With r2SCAN+rVV10, we obtain for the I4/mmm Y$_2$BiO$_2$(103)/Fm$\bar{3}$m Th(111) interface a work of separation of 1.47 J/m², a shortest distance across of 2.22 Å and a contact potential of -0.02 eV.